[DFT (PBEsol)] Fe5 cluster adsorbed on the bare TiN(111) surface with Ti termination, energetically preferred 3D or upright adsorption geometry (remark: the slab's magnetism may be an artefact): minimum Fe-Fe interatomic distance in the cluster = 2.23 Å, shortest bond length to surface Ti = 2.44 Å, Q_Bader of the cluster = -2.01 e, Hirshfeld-partitioned net spin moment on the supported cluster = 12.2 μB, adhesion energy of the cluster to the support, without cluster relaxation energy (positive = attractive) = 10.51 eV
[r2SCAN+rVV10] Fe3 cluster adsorbed on Si(111) with 1 ML H (H to top Si atom ratio of 1:1), minimum-energy geometry found, adsorbate–surface reaction allowed (remark: it reacts with the surface, and a lower structure may well be missing): minimum Fe-Fe interatomic distance in the cluster = 2.21 Å, shortest bond length to surface H = 1.70 Å, Hirshfeld-partitioned net spin moment on the supported cluster = 9.2 μB, adhesion energy of the cluster to the support, without cluster relaxation energy (positive = attractive) = 5.07 eV